r2SCAN+rVV10 run on clean Si(111) 2×2 surface with Si adatoms, reaction In(CH3)3(g) → In(CH3)2* + CH3* (dissociative adsorption; In(CH3)2 goes to the Si rest atom and CH3 to the Si adatom) at an adatom and the nearest rest atom (bare Si and bare Si), in-plane supercell area 1.54 nm² finished: product-state bond length of the newly formed In–Si bond = 2.59 Å, product-state bond length of the newly formed C–Si bond = 1.88 Å